{"formula": "monoclinic Li6NiCo(CO3)2(PO4)2", "sg": "No. 6", "xc": "r²SCAN+U shifted to the HSE06 gap", "refractive index at 589 nm (along b)": 1.60, "refractive index at 589 nm (at 25° from a)": 1.66, "refractive index at 589 nm (at 19° from c)": 1.70}
{"formula": "C34H42Si4", "sg": "P-1", "xc": "r²SCAN+rVV10 shifted to the HSE06 gap", "refractive index at 589 nm (at 50° from b)": 1.52, "refractive index at 589 nm (at 36° from c)": 2.06, "refractive index at 589 nm (at 38° from a)": 2.45}
{"formula": "AuI", "sg": "Cmme", "xc": "r²SCAN+rVV10 shifted to the HSE06 gap", "refractive index at 589 nm (along a)": 2.89, "refractive index at 589 nm (along b)": 2.61, "refractive index at 589 nm (along c)": 2.86}
{"formula": "hexagonal Tb3CuSiSe7", "sg": "No. 173", "xc": "r²SCAN shifted to the HSE06 gap", "refractive index at 589 nm (across c)": 3.03, "refractive index at 589 nm (along c)": 2.92}
{"formula": "KTl2TmCl6", "sg": "R-3", "xc": "r²SCAN+rVV10 shifted to the HSE06 gap", "refractive index at 589 nm (across c)": 1.85, "refractive index at 589 nm (along c)": 1.84}
{"formula": "trigonal La6MnSn2S14", "sg": "No. 143", "xc": "r²SCAN shifted to the HSE06 gap", "refractive index at 589 nm (across c)": 2.65, "refractive index at 589 nm (along c)": 2.64}
{"formula": "monoclinic Fe2(OH)3Cl", "sg": "No. 14", "xc": "r²SCAN+U shifted to the HSE06 gap", "refractive index at 589 nm (along a)": 1.76, "refractive index at 589 nm (along c)": 1.78, "refractive index at 589 nm (along b)": 1.78}
{"formula": "Cs2VAs2", "sg": "Ibam", "xc": "r²SCAN+rVV10 shifted to the HSE06 gap", "refractive index at 589 nm (along a)": 2.66, "refractive index at 589 nm (along b)": 2.57, "refractive index at 589 nm (along c)": 3.53}
{"formula": "monoclinic Ca2(SO4)(OH)2", "sg": "No. 15", "xc": "r²SCAN shifted to the HSE06 gap", "refractive index at 589 nm (along a)": 1.57, "refractive index at 589 nm (along b)": 1.58, "refractive index at 589 nm (perpendicular to the ab plane)": 1.59}
{"formula": "trigonal Rb2OsF6", "sg": "No. 164", "xc": "r²SCAN shifted to the HSE06 gap", "refractive index at 589 nm (across c)": 1.58, "refractive index at 589 nm (along c)": 1.55}
{"formula": "Tl3Pu3TiS8", "sg": "R-3m", "xc": "r²SCAN+rVV10 shifted to the HSE06 gap", "refractive index at 589 nm (across c)": 3.34, "refractive index at 589 nm (along c)": 2.89}
{"formula": "rhombohedral CsNa2Cu3As2", "sg": "No. 166", "xc": "r²SCAN shifted to the HSE06 gap", "refractive index at 589 nm (across c)": 4.86, "refractive index at 589 nm (along c)": 3.21}
{"formula": "monoclinic C10H13Cl3CoN4", "sg": "No. 9", "xc": "r²SCAN+rVV10 shifted to the HSE06 gap", "refractive index at 589 nm (along a)": 1.59, "refractive index at 589 nm (perpendicular to the ab plane)": 1.80, "refractive index at 589 nm (along b)": 1.90}
{"formula": "orthorhombic RbSO3F", "sg": "No. 62", "xc": "r²SCAN shifted to the HSE06 gap", "refractive index at 589 nm (along a)": 1.49, "refractive index at 589 nm (along b)": 1.51, "refractive index at 589 nm (along c)": 1.50}
{"formula": "monoclinic Cs2NaInI4", "sg": "No. 10", "xc": "r²SCAN+rVV10 shifted to the HSE06 gap", "refractive index at 589 nm (nearly perpendicular to the ab plane)": 1.99, "refractive index at 589 nm (along b)": 2.01, "refractive index at 589 nm (at 9° from a)": 2.02}
{"formula": "orthorhombic LiPtRhO4", "sg": "No. 74", "xc": "r²SCAN shifted to the HSE06 gap", "refractive index at 589 nm (along a)": 2.48, "refractive index at 589 nm (along b)": 2.53, "refractive index at 589 nm (along c)": 2.53}
{"formula": "monoclinic Na2LiSc3Se6", "sg": "No. 12", "xc": "r²SCAN shifted to the HSE06 gap", "refractive index at 589 nm (perpendicular to the ab plane)": 2.54, "refractive index at 589 nm (along b)": 2.85, "refractive index at 589 nm (along a)": 2.85}
{"formula": "monoclinic Lu(SeO3)F", "sg": "No. 14", "xc": "r²SCAN shifted to the HSE06 gap", "refractive index at 589 nm (at 20° from c)": 1.82, "refractive index at 589 nm (along b)": 1.90, "refractive index at 589 nm (at 12° from a)": 1.98}
{"formula": "rhombohedral KLaTeS", "sg": "No. 160", "xc": "r²SCAN+rVV10 shifted to the HSE06 gap", "refractive index at 589 nm (across c)": 2.61, "refractive index at 589 nm (along c)": 2.39}
{"formula": "triclinic C14H12O5", "sg": "No. 2", "xc": "r²SCAN+rVV10 shifted to the HSE06 gap", "refractive index at 589 nm (at 32° from b)": 1.57, "refractive index at 589 nm (at 12° from c)": 1.89, "refractive index at 589 nm (at 51° from a)": 2.09}
{"formula": "Sr2Ca(AsO4)2", "sg": "R-3m", "xc": "r²SCAN shifted to the HSE06 gap", "refractive index at 589 nm (across c)": 1.78, "refractive index at 589 nm (along c)": 1.79}
{"formula": "rhombohedral TlBiCo2Cl8", "sg": "No. 148", "xc": "r²SCAN+U+rVV10 shifted to the HSE06 gap", "refractive index at 589 nm (across c)": 2.02, "refractive index at 589 nm (along c)": 2.05}
{"formula": "TlDy2CuS4", "sg": "Cmcm", "xc": "r²SCAN shifted to the HSE06 gap", "refractive index at 589 nm (along a)": 2.76, "refractive index at 589 nm (along b)": 2.73, "refractive index at 589 nm (along c)": 2.79}
{"formula": "tetragonal RaCuCmO2(BO3)", "sg": "No. 100", "xc": "r²SCAN shifted to the HSE06 gap", "refractive index at 589 nm (across c)": 2.29, "refractive index at 589 nm (along c)": 1.92}
{"formula": "rhombohedral GdH2Br", "sg": "No. 166", "xc": "r²SCAN+rVV10 shifted to the HSE06 gap", "refractive index at 589 nm (across c)": 2.39, "refractive index at 589 nm (along c)": 2.22}
{"formula": "trigonal CsNaTiBr6", "sg": "No. 149", "xc": "r²SCAN+rVV10 shifted to the HSE06 gap", "refractive index at 589 nm (across c)": 2.00, "refractive index at 589 nm (along c)": 1.97}
{"formula": "trigonal HfMo2O8", "sg": "No. 163", "xc": "r²SCAN+rVV10 shifted to the HSE06 gap", "refractive index at 589 nm (across c)": 2.07, "refractive index at 589 nm (along c)": 2.13}
{"formula": "EuInI3", "sg": "Cmcm", "xc": "r²SCAN+rVV10 shifted to the HSE06 gap", "refractive index at 589 nm (along a)": 2.20, "refractive index at 589 nm (along b)": 2.15, "refractive index at 589 nm (along c)": 2.12}
{"formula": "monoclinic K5CmO5", "sg": "No. 12", "xc": "r²SCAN shifted to the HSE06 gap", "refractive index at 589 nm (at 29° from a)": 2.03, "refractive index at 589 nm (at 13° from b)": 2.17, "refractive index at 589 nm (at 51° from c)": 2.53}
{"formula": "monoclinic K2Ni2TeO6", "sg": "No. 12", "xc": "r²SCAN+U shifted to the HSE06 gap", "refractive index at 589 nm (perpendicular to the ab plane)": 1.77, "refractive index at 589 nm (along a)": 1.87, "refractive index at 589 nm (along b)": 1.88}
{"formula": "orthorhombic Tl2ErF5", "sg": "No. 71", "xc": "r²SCAN shifted to the HSE06 gap", "refractive index at 589 nm (along a)": 1.70, "refractive index at 589 nm (along b)": 1.71, "refractive index at 589 nm (along c)": 1.80}
{"formula": "KHg2AlS4", "sg": "I222", "xc": "r²SCAN+rVV10 shifted to the HSE06 gap", "refractive index at 589 nm (along a)": 2.61, "refractive index at 589 nm (along b)": 2.45, "refractive index at 589 nm (along c)": 2.18}